First-principles data

Formula	Symmetry	Functional	Result
monoclinic Na3BiV2O8	P21/c	r2SCAN	electric field gradient V_zz at Bi 8.77 ×10²¹ V/m²; quadrupole asymmetry parameter for bismuth 0.09; unsigned quadrupole coupling constant (QCC) of Bi 89.4 MHz; highest pure quadrupole resonance frequency of bismuth 14.9 MHz; electric field gradient V_zz at V 0.86 ×10²¹ V/m²; quadrupole asymmetry parameter for vanadium 0.78
triclinic CsSrCo2Br8	P-1	r²SCAN+U+rVV10	energy offset ΔE to the next same-spin valence band 0.00 eV